When W4NbC5 in Amm2 is calculated with DFT (PBEsol), the resistivity at 300 K is 15.0 μΩ cm.
We ran DFT (PBEsol) on Ti2MoSn in Cmcm (remark: doubtful) and found that its resistivity at 300 K is 46.1 μΩ cm.
When cubic Mo6RuAl in #200 is calculated with DFT (r2SCAN) (remark: doubtful), the resistivity at 300 K is 197.0 μΩ cm.
When orthorhombic CaNiAg in #74 is calculated with DFT (r2SCAN), the resistivity at 300 K is 18.0 μΩ cm.
When WMoRu5Cu in Amm2 (on the lattice of WMoRu5Ag) is calculated with DFT (PBEsol), the resistivity at 300 K is 33.6 μΩ cm.
We ran DFT (PBEsol) on VPdAl2 in P4/mmm and found that its resistivity at 300 K is 16.8 μΩ cm.
We ran DFT (r2SCAN) on Ru6Ge2Si in P-6 and found that its resistivity at 300 K is 146.4 μΩ cm.
We ran DFT (r2SCAN) on orthorhombic CaIrCu in #74 and found that its resistivity at 300 K is 63.3 μΩ cm.
Experiment gives unstrained Mo (Im-3m) a resistivity of 5.2 μΩ cm (293 K). We ran DFT (r2SCAN) on Mo in Im-3m (+0.8% biaxial strain in the (111) plane) and found that its resistivity at 300 K is 5.6 μΩ cm.
When orthorhombic MoSi in #63 is calculated with DFT (PBEsol), the resistivity at 300 K is 21.1 μΩ cm.
When Zr5Cd in P4/mmm is calculated with DFT (r2SCAN), the resistivity at 300 K is 67.8 μΩ cm.
We ran DFT (r2SCAN) on IrRh7 in Fm-3m and found that its resistivity at 300 K is 5.7 μΩ cm.
We ran DFT (PBEsol) on trigonal BaLaZn2Ga2 in #164 and found that its resistivity at 300 K is 48.2 μΩ cm.
When tetragonal Hf2Ti2CN3 in #99 is calculated with DFT (PBEsol), the resistivity at 300 K is 24.7 μΩ cm.
We ran DFT (PBEsol) on HfNbCu2Si4 in P4mm (on the lattice of TiNbCu2Si4) and found that its resistivity at 300 K is 19.0 μΩ cm.
When YTa3Al8 in R3m (on the lattice of YZr3Al8) is calculated with DFT (r2SCAN), the resistivity at 300 K is 105.7 μΩ cm.